crystal	space group	method	remark	E_form [eV per atom]
monoclinic Pd₃PtIn₄ intermetallic	No. 6	r2SCAN+SOC	doubtful: it includes the strain energy of another functional's geometry	-0.55